First-principles data

1. amorphous-phase InGaZnO4, O atom (bonded to 2 In and 1 Ga at 1.81 to 2.32 Å), defect-free quenched configuration #5: r2SCAN with semicore states (remark: such values missed their lab check; a learned potential made the glass) ¹⁷O C_Q -4.79 MHz